With DFT (r2SCAN), we obtain for K2GeH6 (Fm-3m) a weight fraction released as H2 in the first step of 1.29 %. Calculations on orthorhombic lithium aluminum hydride (LiAlH4) (Pbcn) with DFT (r2SCAN) yield a weight fraction released as H2 in the first step of 5.31 %. With DFT (r2SCAN), we obtain for NaGaH4 (I41/a) a weight fraction released as H2 in the first step of 2.08 %. With DFT (r2SCAN), we obtain for CaYH4 (P4/mmm) a weight fraction released as H2 in the first step of 1.52 %. With DFT (r2SCAN), we obtain for orthorhombic BeH(BH4) (C222_1) a weight fraction released as H2 in the first step of 8.78 %. With DFT (r2SCAN), we obtain for Y3SiH4 (P4/mmm) a weight fraction released as H2 in the first step of 0.45 %. Calculations on LaH2 (Pnma) with DFT (r2SCAN) yield a weight fraction released as H2 in the first step of 1.43 %. With DFT (r2SCAN), we obtain for cubic NaFeAlH6 (F-43m) a weight fraction released as H2 in the first step of 3.60 %. Calculations on orthorhombic InBH4 (Cmcm) with DFT (r2SCAN) yield a weight fraction released as H2 in the first step of 2.33 %. With DFT (r2SCAN), we obtain for monoclinic Li3CoH6 (C2/m) a weight fraction released as H2 in the first step of 3.52 %. With DFT (r2SCAN), we obtain for Y7Mg2H10 (I4/mmm) a weight fraction released as H2 in the first step of 1.48 %.